DFT results

With LDA, we obtain for GeSc₂Se (space group #166) (sheared by +2.25% between the [0001] and [11̄00] axes) a density of states within about 0.2 eV of the Fermi level of 0.252 states/eV per atom, a mean Fermi velocity of 5.041 10⁵ m/s, an energy relative to the unstrained cell of 2.362 meV/atom and a shear stress of 1.737 GPa.
Calculations on HfTi2SiC4 (space group P3m1) with SevenNet-0 (machine-learned potential) (remark: doubtful: it relaxed to a cell whose proportions differ from the given one's by over 8%) yield an elastic constant C44 of 67.53 GPa, a Poisson's ratio (Hill average) of 0.387, a longitudinal speed of sound in a polycrystal of 6.314 km/s, a transverse speed of sound in a polycrystal of 2.709 km/s and an elastic Debye temperature of 389.8 K.
With GGA-PBEsol, we obtain for Na2Hf2O5 (space group C2/m) a volume of 16.5 Å³/atom.
With GGA-PBEsol, we obtain for Ag₃Ga₂Sr (space group #191) an energy of formation of -0.27 eV/atom.
Calculations on ordered Hf₀.₅Ti₀.₅O₂ (space group #31) with r²SCAN yield a density of 8.547 g/cm³, a mean distance to the nearest neighbour of 2.014 Å, a lattice constant a of 3.278 Å, a lattice constant b of 5.357 Å, a lattice constant c of 6.424 Å and a mean distance from the Ti site to its 9 nearest neighbours of 2.268 Å. When Hf0.5Ti0.5O2 (Pbcn) is measured, the density is 7.21 g/cm³.
With r²SCAN, we obtain for cubic manganese hexafluorozirconate (+0.5% (001) biaxial strain) a lowest optical phonon at the zone centre (negative if imaginary) of 16.01 cm⁻¹.
With HSE, we obtain for CoY₃Zn₂ (space group #123) a lowest optical phonon at the zone centre (negative if imaginary) of 82.74 cm⁻¹.
With r²SCAN+D3(BJ), we obtain for S₂Se₂SnTi (space group #6) (P = 6 GPa) (remark: without LO-TO splitting) a top optical phonon of 354 cm-1.
Calculations on AsB₅Bi₂P₂ (space group #5) (P = 10 GPa) with GGA-PBEsol yield a static permittivity of 13.2.
With r²SCAN+SOC, we obtain for YAu2Sn (space group I4/mmm) a volume of 21.3 Å³/atom.
Calculations on Ba₂KOSb (space group #123) with r²SCAN (remark: doubtful: two programs disagree under PBEsol) yield a hole mass (harmonic mean over directions) of 0.233 m_e.
With HSE, we obtain for GaB3As2BiSb (space group Cm) a calculated band gap of 0.00 eV.